Computed values

Task: estimate the r²SCAN result for Mg14NbZn (P-6m2, hexagonal).
Answer: Nb-site V_zz 0.52 ×10²¹ V/m², Nb quadrupolar asymmetry parameter η_Q 0.27, absolute value of eQV_zz/h at the niobium nucleus 4.03 MHz and maximum niobium nuclear quadrupole resonance (NQR) frequency 0.668 MHz

Task: estimate the r2SCAN+U result for Li2FeGeO4 (Pmn21, orthorhombic).
Answer: Ge-site V_zz -0.61 ×10²¹ V/m², Ge quadrupolar asymmetry parameter η_Q 0.98, absolute value of eQV_zz/h at the germanium nucleus 2.89 MHz and maximum germanium nuclear quadrupole resonance (NQR) frequency 0.442 MHz

Q: What does r²SCAN give for YRh3Ge2 (P6/mmm, hexagonal)?
A: The Y-site V_zz is 1.70 ×10²¹ V/m², the Y quadrupolar asymmetry parameter η_Q is 0.00, the Rh-site V_zz is 4.06 ×10²¹ V/m², the Rh quadrupolar asymmetry parameter η_Q is 0.51, the Ge-site V_zz is -10.4 ×10²¹ V/m² and the Ge quadrupolar asymmetry parameter η_Q is 0.00.

Task: estimate the r2SCAN+rVV10 result for C15H13FN2O (P21, monoclinic).
Answer: O-site V_zz -13.7 ×10²¹ V/m², O quadrupolar asymmetry parameter η_Q 0.41, absolute value of eQV_zz/h at the oxygen nucleus 8.49 MHz, maximum oxygen nuclear quadrupole resonance (NQR) frequency 2.47 MHz, F-site V_zz 27.0 ×10²¹ V/m² and F quadrupolar asymmetry parameter η_Q 0.19